Computed values

Crystal  Symmetry  Case  Method  Remark  Result
CaCu5-type SrCu5  P6/mmm  (10-11) surface, ending in half a plane of Cu over Cu and Cu and, on the other side, ending in half a plane of Cu over SrCu2  r2SCAN meta-GGA  -  mean surface energy 1.21 J/m²; mean tensile surface stress averaged over directions 1.3 N/m
Y3AlO6  Cmc21  Zr on Y's site, site 4a at 0 0.1 0, in the growth that favours it most  r2SCAN with HSE06 band edges  further charges may be stable  formation energy with Fermi level at valence band top (charge +1) -3.68 eV
YMn4Al8  I4/mmm  (110) surface, ending in 2 Al over 2 Al and 2 Mn and, on the other side, ending in YMn2 over 2 Al  r2SCAN meta-GGA  -  mean surface energy 1.74 J/m²; mean tensile surface stress averaged over directions 0.5 N/m
β-gallium(III) oxide  #12  migration of the phosphorus interstitial, charge state +5  r2SCAN meta-GGA  In r2SCAN a form with the displaced host atom further from the guest, or the host further rearranged, lies up to 0.2 eV below the lowest compact form  migration barrier (along [0 1 0]) 2.39 eV; upper bound on the migration barrier (in all three dimensions) 3.38 eV
Ca3SiO  #62  neutral calcium vacancy, Wyckoff 4c, x = -0.0, y = 0.25, z = 0.04, calcium-rich  r2SCAN meta-GGA  -  formation energy 1.62 eV
Ag2HgSnTe3S  #8  mercury vacancy, optimal growth conditions for forming the defect  r2SCAN+rVV10 with HSE06 band edges  further charges may be stable  formation energy with Fermi level in mid gap 1.10 eV
HgCdO2 (01-12)  #166  O-terminated, with HgCd beneath  r2SCAN meta-GGA  -  filled surface states above valence top 0.29 eV; tensile surface stress averaged over directions 0.3 N/m
GeSiS3  P21/c  F on S's site, site 4e at 0.05 0.66 0.9, in the growth that favours it most  r2SCAN+rVV10 with HSE06 band edges  further charges may be stable  formation energy with Fermi level in mid gap 1.05 eV